First-principles data

4H-SiC [P63mc], Er on Si's site, 4H polytype, quasi-cubic (k) Si site, charge -1, no free-carrier scattering, averaged over directions by PBEsol (partly with r2SCAN force constants) + T-matrix and Boltzmann transport (remark: the same calculation in r2SCAN missed its lab check on dopants that give free carriers; the defect's scattering is probably a little low; from a small supercell, whose images affect the defect strongly) → lattice thermal conductivity at 300 K (1e17 defects/cm³) 421 W/(m K), lattice thermal conductivity at 300 K (1e18 defects/cm³) 394 W/(m K), lattice thermal conductivity at 300 K (1e19 defects/cm³) 289 W/(m K), lattice thermal conductivity at 300 K (1e20 defects/cm³) 125 W/(m K)